Simulation summary

orthorhombic germanium(II) fluoride (No. 19) | DFT-HSE06 | calculated bandgap: 5.2 eV
Nb2Ru (P4/mmm) | N12 | mean atomic volume: 16 A^3/atom
cubic Au<sub>4</sub>Ca<sub>4</sub>BiSb<sub>3</sub> (No. 215) | vdW-DF-cx | DOS near E<sub>F</sub> (about ±0.4 eV): 0.090 states/eV per atom | mixing energy relative to AuCaBi and AuCaSb in the F-43m structure: 1.635 meV/atom
Heusler MnRu<sub>2</sub>Sn | DFT-r2SCAN (remark: not the ground state) | formation energy from the elements: -0.2 eV/atom